crystal  space group  method  remark  formation energy [eV/atom]
cubic GaKRb2F6  -  DFT-LDA  doubtful: it includes the strain energy of another functional's geometry  -2.99
monoclinic CaSr2BaSeS3  Pm  PET-OMat-S (machine-learned potential)  -  -2.06
Zr2BS MAX phase  -  MACE-MPA-0 (machine-learned potential)  -  -1.24
tetragonal SbAlPAs  P-4m2  DFT-LDA  doubtful: it includes the strain energy of another functional's geometry  0.07
VSi  P213  HSE  -  -0.52
CaCdVO4  Cm  r²SCAN  -  -2.27
orthorhombic Zr3GeO8  Pmmm  GGA-PBEsol  -  -2.95
tetragonal SnMgAgNaS4  I-4  HSE  doubtful: it includes the strain energy of another functional's geometry  -0.86
tetragonal V3Se2  I4/mmm  HSE  doubtful: it includes the strain energy of another functional's geometry  -0.63
VGaF6  R-3  WC  doubtful: it includes the strain energy of another functional's geometry  -2.78
SrTaPt  P4/nmm  DFT-LDA  -  -0.37
orthorhombic VZrHf2N4  Pmm2  r²SCAN+SOC  -  -1.61
rhombohedral thallium bismuth sulfide  R3m  GGA-PBEsol  -  -0.41
rhombohedral In2SiO  R-3m  GGA-PBEsol  -  -0.36
rhombohedral Pb3MgSe3Te  R3m  r²SCAN  -  -0.69
monoclinic ordered Sc2Se0.5S2.5  Pm  optB88-vdW  doubtful: it includes the strain energy of another functional's geometry  -2.07
hexagonal BeKAs  P-6m2  vdW-DF2  -  -0.50
monoclinic In6PSb3As2  C2  AM05  doubtful: it includes the strain energy of another functional's geometry  -0.14
orthorhombic Cu2SiSe3  Cmc21  BLYP  doubtful: it includes the strain energy of another functional's geometry  -0.26
D03 GaMn3  -  SevenNet-l3i5 (machine-learned potential)  not the ground state  -0.02
hexagonal Hf2SiC  P63/mmc  MS2  -  -0.79
monoclinic ZnCd3Ca2O6  C2  MACE-MPA-0 (machine-learned potential)  -  -1.77
tetragonal CuNiIr  I4mm  HSE  -  0.21
monoclinic Rh10ScZr  C2/m  HSE  -  -0.51
tetragonal Nb4SiGe3Se4  I-42m  rVV10  -  -0.44
tetragonal Ta2YSi2C  P4/mmm  r²SCAN  -  -0.62
TiPtSSe3  P3m1  DFT-LDA  doubtful: it includes the strain energy of another functional's geometry  -0.80
orthorhombic In6PAs4Sb  Pmm2  DFT-LDA  doubtful: it includes the strain energy of another functional's geometry  -0.16
tetragonal Al8CoNb2  P4/mmm  r²SCAN  -  -0.36
tetragonal PtRh3  I4/mmm  WC  -  -0.02
tetragonal CuY2O2  I4/mmm  r²SCAN  -  -2.51
hexagonal AgTi3  P63/mmc  r²SCAN  -  0.13